Simulation summary

r²SCAN run on Ti5Nb3N8 in P-1, Mo substituting for Nb (site 1 of 2), 1 in 6 finished: ΔE_sub = 1.7 eV
LDA run on InSb-IV in Cmcm, Se substituting for Sb (6-fold site), 1 in 12 (remark: doubtful: it includes the strain energy of another functional's geometry) finished: ΔE_sub = -0.8 eV
MS0 run on tetragonal GeTaTi2 in #123, Pb dopant on a Ge site, substituted fraction x = 1/8 (remark: doubtful: it includes the strain energy of another functional's geometry) finished: ΔE_sub = 1.4 eV
PBEsol run on tetragonal AuPd2Sn in #123, Cd dopant on a Sn site, substituted fraction x = 1/8 finished: ΔE_sub = -0.3 eV
PBEsol run on monoclinic CuNi3 in #12, Cd dopant on a Cu site, substituted fraction x = 1/9 finished: ΔE_sub = 0.6 eV
HSE06 run on rhombohedral Au2Mg4Sn in #166, In dopant on a Sn site, substituted fraction x = 1/4 finished: ΔE_sub = 0.0 eV
N12 run on rhombohedral Al3As4Ga2P in #160, Zn dopant on an Al site (site 2 of 3), substituted fraction x = 1/21 (remark: doubtful: it includes the strain energy of another functional's geometry) finished: ΔE_sub = 1.1 eV
AM05 run on monoclinic Hg5SeTe4 in #8, Ag dopant on a Hg site (site 5 of 5), substituted fraction x = 1/15 (remark: doubtful: it includes the strain energy of another functional's geometry) finished: ΔE_sub = 0.5 eV